Calculated properties

* alpha-Ti (P63/mmc), dilute In solute: r2SCAN meta-GGA (remark: it replaces Ti) E_sol relative to the pure solute element -0.53 eV, solution energy at the solubility limit 0.25 eV, ΔV 3.6 Å³ per solute atom, binding energy E_b of the most strongly bound adjacent solute–vacancy pair 0.22 eV
* lithium hexahydridoplatinate(IV) (Fm-3m): r2SCAN with HSE06 band edges n-type doping limit below the CBM -0.27 eV
* Cu2HgSiTeS3 (Cm), (110) surface plane, terminated by half a layer of Hg over Te, from the bulk band edges: r2SCAN meta-GGA ionization potential 4.6 eV
* GaAl3P4 (P-43m), Ga vacancy: r2SCAN with HSE06 band edges (remark: further charges may be stable) N_unpaired (q = +3) 0.00, N_unpaired (q = +1) 0.00, N_unpaired (q = -1) 2, N_unpaired (q = -2) 1, N_unpaired (q = -3) 0.00
* Pr(SO4)Cl (P2_1/c), (11-2) surface plane, terminated by O over O, from the bulk band edges: r2SCAN meta-GGA (remark: 4f levels left out) CBM depth below vacuum 2.9 eV
* ZnInF3 (Cmcm), (021) surface, ending in F over InF, from the bulk band edges: r2SCAN+rVV10 ionization potential 4.9 eV
* MgPtAu2O4 (P2/m), (001) surface plane, terminated by 2 O over MgPt and, on the other side, terminated by 2 Au over 2 O: r2SCAN meta-GGA average surface energy 1.49 J/m², mean tensile surface stress averaged over in-plane directions 1.5 N/m
* Ca2Al2Hf2O9 (Pbcn), F-for-O substitution, 8d site (0.01, 0.23, 0.93): r2SCAN with HSE06 band edges (remark: further charges may be stable) N_unpaired (q = +1) 0.00, N_unpaired (q = 0) 1, N_unpaired (q = -1) 0.00
* A15 Mo3Ge, dilute Ni impurity: r2SCAN meta-GGA (remark: it replaces Ge) solution energy at the solubility limit 0.04 eV, ΔV -2.7 Å³ per solute atom
* BABF (P-62c), K-for-Ba substitution, optimal growth conditions for forming the defect: r2SCAN with HSE06 band edges (remark: further charges may be stable) defect formation energy of the 0 charge state for E_F at the valence band edge 1.94 eV, defect formation energy of the -1 charge state for E_F at the valence band edge 3.67 eV
* yttrium carbonate (I2_13), O vacancy, Wyckoff position 12b at (0.48, 0, 0.25): r2SCAN with HSE06 band edges zero-phonon transition energy for electron capture by the q = +1 defect 4.45 eV, Franck-Condon shift d_FC for capture of an electron by a center of charge +1 2.08 eV, mean energy of the phonons coupled to electron capture by a center of charge +1 97 meV, classical electron capture barrier ΔE_b (initial charge +1) 0.68 eV, E_em (radiative e⁻ capture, initial charge +1) 2.37 eV, emission bandwidth at 300 K for electron capture by a center of charge +1 1.08 eV
* wurtzite-derived beryllium silicon nitride, Si-on-N antisite defect, at (0.08, 0.62, 0.37), Wyckoff 4a: HSE06 hybrid DFT (remark: further charges may be stable) charge-state transition level (3+/2+) referenced to the VBM 1.76 eV, charge-state transition level (3+/2+) under the CBM 4.74 eV, charge-state transition level (2+/+) referenced to the VBM 2.13 eV, charge-state transition level (2+/+) under the CBM 4.38 eV, charge-state transition level (+/0) referenced to the VBM 2.69 eV, charge-state transition level (+/0) under the CBM 3.81 eV
* Y4TiO4Se4 (C2/m), O vacancy, site 4i at 0.32 0 0.59: r2SCAN with HSE06 band edges (remark: further charges may be stable; By its imaginary polar vibration the perfect crystal would distort at 0 K, and these numbers are for the undistorted form) charge-state transition level (2+/+) referenced to the VBM 1.18 eV, charge-state transition level (2+/+) under the CBM 0.01 eV, charge-state transition level (+/0) referenced to the VBM 1.19 eV, charge-state transition level (+/0) under the CBM 0.00 eV
* Cd2SnSiP4 (I-4), Sn-on-Cd antisite defect, Wyckoff 2a (0, 0, 0), at the chemical potential limit that most favors the defect: r2SCAN with HSE06 band edges defect formation energy of the +2 charge state for E_F at the valence band edge -1.13 eV, defect formation energy of the 0 charge state for E_F at the valence band edge 1.67 eV, defect formation energy of the -1 charge state for E_F at the valence band edge 3.80 eV, defect formation energy of the -2 charge state for E_F at the valence band edge 5.65 eV, defect formation energy of the -3 charge state for E_F at the valence band edge 8.36 eV
* Ba7Al13 (P-3m1), (10-11) surface, ending in Ba over Ba and Al: r2SCAN meta-GGA workfunction 1.9 eV
* Al2WO6 (P-31m), (11-20) surface, ending in 3 O over Al2W, from the bulk band edges: HSE06 hybrid DFT CBM depth below vacuum 5.0 eV